When Cu2Ba2STeF2 [No. 99] is calculated with PET-MAD-S 1.6 (machine-learned potential), the average volume per atom is 21.0 Å3/atom.

We ran HSE06 on RhBO3 [R-3c] and found that its calculated lowest direct bandgap is 3.322 eV.

When TaPbNO2 [No. 123] is calculated with CHGNet 0.3.0 (machine-learned potential), the average volume per atom is 13.6 Å3/atom.

When CrMgRbBr6 [No. 149] is calculated with PBEsol, the enthalpy of formation is -1.37 eV per atom.

When GaSe2 [No. 1] is calculated with PET-OMat-S (machine-learned potential), the average volume per atom is 27.4 Å3/atom.

When Nb5O2 [No. 139] is calculated with r²SCAN+D3(BJ), the average volume per atom is 13.9 Å3/atom.

When NiRuVSi3 [No. 25] is calculated with MACE-MPA-0 (machine-learned potential), the enthalpy of formation is -0.33 eV per atom.

When Ni5U [No. 216] (under biaxial strain of +2% in the (001) plane) is calculated with PBEsol, the min. optical phonon freq. at Γ (imag. as negative) is 84.09 1/cm.

We ran r²SCAN+D3(BJ) on gray As [R-3m] (-2.4% biaxial strain in the (0001) plane) and found that its strain component in the direction normal to (0001) is 8.398 %.

When Ni3PdB2 [No. 42] (-2% axial strain in the [100] direction) is calculated with MACE-MPA-0 (machine-learned potential), the E(ε) − E(0) is 2.853 meV per atom and the uniaxial stress (tension positive) is -4.636 GPa.

We ran PET-OMat-S (machine-learned potential) on VHf2Si2 [No. 127] (remark: without LO-TO splitting) and found that its maximum zone-center phonon frequency (no LO-TO splitting) is 453 1/cm.

We ran LDA on cubic LaTiO3 [Pm-3m] and found that its density of states within about 0.2 eV of the Fermi energy is 0.407 states/eV per atom.